DFT results

## unsupported (0001)-oriented slab of 6 cation layers from the P-3m1 hexagonal polymorph of La2O3, indexed on a 3.9 × 3.9 × 6.1 Å cell, 2×2 cell, bare, doped with 1 Si for La and 1 N for O per 53 Å² cell, dopants in the second cation layer
PBEsol on r2SCAN+rVV10 geometries results
remark: the same calculation in r2SCAN+rVV10 missed its lab check
Si segregation energy relative to the slab centre (negative if favourable): -0.137 eV per Si

## homogeneous gas reaction RuCl2(CO)3 + SiCl3 → RuCl(CO)3 + SiCl4 (abstraction route)
r2SCAN-D4//ωB97X-D3(BJ) results
remark: the same calculation in ωB97M-V missed its lab check on transition metals' reaction enthalpies
heat of reaction ΔH at 298 K: -129.8 kJ mol⁻¹